crystal; space group; method; remark; Si-site bond distance averaged over the first neighbor shell [angstrom]
Si₅O₆; P2₁/c, No. 14; rev-vdW-DF2; -; 1.804
Ta₂SiS; Amm2, No. 38; DFT-PBEsol; doubtful: the result may have an error that comes from the set-up or the analysis; 2.627